DFT results

[HISS] Cu2Hg2Sc2TeS5 in P1: calculated minimum direct band gap = 1.972 eV